DFT results

| Formula | System | Functional | d_min(Cl_ads-Zr_surf) [angstrom] | d_min(Al_ads-O_surf) [angstrom] | Largest Δd(Al-Cl) on adsorption [angstrom] | Largest Δd(Al-C) on adsorption [angstrom] |
|---|---|---|---|---|---|---|
| AlMe2Cl adsorbed on fluorinated monoclinic ZrO2(001), with 7.5 bridging F per nm² | coverage 0.93 per nm², intact | r2SCAN+rVV10 | 2.63 | 1.86 | 0.200 | 0.015 |